Crystal & Symmetry & Case & Method & Remark & Result \\
\hline
Cs2CaCdI6 (10-10) & P-3m1, #164 & 7.1 Å film & DFT-PBEsol & - & surface energy 0.06 J/m2 \\
SrLaCu2As2 & P-3m1, #164 & - & PET-MAD-S 1.6 (machine-learned potential) & - & lowest optical phonon at the zone centre (negative if imaginary) 82.25 cm⁻¹ \\
HgZnSe2 (100) & Pna21, #33 & 3.6 Å film & BLYP+D3 & - & electron affinity 3.62 eV \\
Y3IrPd2Al3 & P31m, #157 & neutral aluminum-on-yttrium antisite, 27-atom cell & optB86b-vdW & - & density of states within about 0.4 eV of the Fermi level 0.657 states/eV per atom \\
Mo4NiCuAl10 & Pmmm, #47 & neutral molybdenum vacancy (site 2 of 3), 32-atom cell & SCAN+rVV10 & - & density of states within about 0.4 eV of the Fermi level 0.343 states/eV per atom \\
BaGe6 & P21/m, #11 & substitutional cesium on the barium site, 1 in 4 & DFT-r2SCAN & - & substitution energy 1.45 eV \\
MgBeZnTe3 (11-20) & P3m1, #156 & 4.2 Å film & DFT-HSE06 & - & ionization energy 6.24 eV \\
Y2Pd6B & R-3m, #166 & - & DFT-HSE06 & doubtful: it includes the strain energy of another functional's geometry & energy of formation -1.01 eV/atom \\
Ca3IrAl3Si2 & P-62m & (10-10) surface, 17.8 Å film & rVV10 & - & density of states within about 0.2 eV of the Fermi level 0.624 states/eV per atom \\
InB5N4As2 & Cm & neutral B vacancy (site 3 of 5), 36-atom cell, from the pure elements & DFT-HSE06 & doubtful: it includes the strain energy of another functional's geometry & defect formation energy -0.21 eV \\
MoRuGe & - & (11-20) thin film, about 8 Å thick (on the ordered crystal's own axes), with Pd for the outermost Ru & HSEsol & - & work function 4.77 eV \\
KNa2CrO4 (100) & I-42m, #121 & 8.6 Å film & HISS & - & theoretical band gap 3.06 eV \\
Co2Pd6Ni (100) & Fmmm, #69 & 5.7 Å film & DFT-PBEsol & - & net moment 0.77 μB/atom \\
MnGa2O4 (110) & C2/m, #12 & 11.5 Å film & PET-OMat-S (machine-learned potential) & not the ground state & surface energy 0.80 J/m2 \\
La2Ru3Fe & R-3m, #166 & substitutional calcium on the lanthanum site, 1 in 8 & DFT-PBEsol & - & lattice constant a 5.426 Å; lattice constant c 12.51 Å; mean distance from the doped site to its 16 nearest neighbours 3.116 Å; change in volume per atom -0.586 % \\
TiV2Mo (110) & Fm-3m, #225 & 6.5 Å film & DFT-PBEsol & - & density of states within about 0.2 eV of the Fermi level 1.546 states/eV per atom \\
Pt3Ni5 (110) & P4/mmm, #123 & 7.5 Å film & DFT-r2SCAN & doubtful & surface energy 2.26 J/m2 \\
TbGa2 & P6/mmm & - & HISS & - & theoretical band gap 0.00 eV \\
Hf2WTiO8 (010) & Cmm2, #35 & 10.1 Å film & DFT-HSE06 & - & largest spin moment on one atom 0.632 μB \\
AgAuCd4Ga2O8 & C2, #5 & - & DFT-r2SCAN & - & density 7.035 g/cm³; mean distance to the nearest neighbour 1.996 Å; lattice constant a 6.857 Å; lattice constant b 10.22 Å; lattice constant c 6.884 Å; β of the conventional cell 90.07 ° \\
TiNi12Sb3 & P4/mmm, #123 & substitutional gold on the nickel site (site 2 of 5), 8.33% Au & DFT-HSE06 & - & density of states within about 0.4 eV of the Fermi level 0.456 states/eV per atom \\
In2AlPAs2 & P3m1, #156 & substitutional germanium on the aluminum site (next to 1 As and 3 P), 1 in 8 & B3LYP & doubtful & net spin moment of the cell 0.000 μB; largest spin moment on one atom 0.000 μB \\
MgY2Pd3 & P4/mmm & - & MACE-MPA-0 (machine-learned potential) & - & elastic constant C44 35.59 GPa; Poisson's ratio (Hill average) 0.329; longitudinal speed of sound in a polycrystal 4.218 km/s; transverse speed of sound in a polycrystal 2.131 km/s; elastic Debye temperature 261.9 K \\
BaCa4Te2Se3 & Cm, #8 & - & DFT-r2SCAN & - & hole mass (harmonic mean over directions) 0.454 m_e; energy of mixing from BaCa4Te5 and BaCa4Se5 in the C2/m structure 22.91 meV/atom \\